DFT results

According to HSE06 ΔSCF, an O atom (bonded to 2 Si at 1.60 Å with an angle of 156°; 2.9 Å from the defect's centre; 4.6 Å into the amorphous SiO2 from the other interface) at an O dangling bond (backed by one Si) with F in place of the O (charge 0; 5.4 Å into the amorphous SiO2 from the interface) in a stack of SiO2 on Si(001) (model 3) (remark: atoms' shifts narrowly missed their lab check; one small model of the interface) has a ΔBE(O 1s) vs. the interior mean of defect-free amorphous SiO2 of -0.12 eV. At the HSE06 hybrid DFT level, Li on Zn's site next to Sn on In's site in InGaZnO4 [P2/m] (with its cations ordered, on the In site with 6 O neighbours at a mean 2.19 Å, net spin 2 μB at charge +2 and 1 μB at charge +1) (remark: the pair isn't bound at some charges; one charge would lose its carrier to a band; from an extrapolated curve; such values missed their lab check) shows an energy released on relaxing charge state +2 from the equilibrium geometry of charge state +1 to its own of 0.90 eV and a Huang–Rhys factor on the q = +2 potential energy surface, starting from the q = +1 structure of 27. At the PBEsol on HSE06 geometries level, La_Hf–Al_Si in hafnon (hafnium(IV) silicate) (charge -1, spin 1/2, about C1 symmetry, nucleus: Si with 4 O at 1.62 to 1.64 Å, 2.95 Å from the atom with the most spin) shows a N↑ − N↓ in the atom's Voronoi cell of 0.000 electrons. At the HSE06-D3(BJ)//r2SCAN+rVV10 level, the reaction Zn(C2H5)2(g) + NH2* → NH(ZnC2H5)* + C2H6(g) (exchange with a surface group; the two bonds swap partners) at a surface Ga atom on otherwise H-covered GaN(0001) (H on three top atoms in four, a neighbouring Ga bears H, 1.05 nm² cell) (remark: not checked against measurements; a barrierless path may exist; a higher saddle may lie on the way; the saddle covers only a later part of the step; the surface rearranged as it relaxed) shows an activation energy from the start of the reaction path of 1.73 eV, an ETS relative to separated reactants of -0.90 eV and a maximum uphill energy along the full pathway through desorption, from any state to any later one of 1.87 eV.